First-principles data

TaNbS5 in P1; GGA-PBE; hole eff. mass (directional harmonic avg.) 1.772 m_e
CdSn2O3 in #12, -2.4% axial strain in the [010] direction; r²SCAN+D3(BJ)-ATM; electron effective mass 0.42 m_e